First-principles data

HfGeO₄ (I4₁/a), Hf-site Ta (Ta_Hf) | r2SCAN, against HSE06's band edges | EC − ED 1.77 eV | defect acceptor level above the valence band edge 5.92 eV | deepest defect transition level, from the nearer of the VBM and CBM 1.77 eV